Simulation summary

r2SCAN+rVV10 gives Ti3IrS8 (R-3m) a N(EF) including spin-orbit coupling of 0.57 per eV per atom and a spin-orbit-corrected cohesive energy E_coh of 5.01 eV per atom.
r²SCAN gives tetragonal GaIr3La2Si4 (P-4m2) a N(EF) including spin-orbit coupling of 0.55 per eV per atom.
r²SCAN predicts that YPd8Pt4 (I4/mmm) has a N(EF) including spin-orbit coupling of 1.02 per eV per atom.
r²SCAN predicts that trigonal C2Ga2Ta3V (P3m1) has a N(EF) including spin-orbit coupling of 0.40 per eV per atom.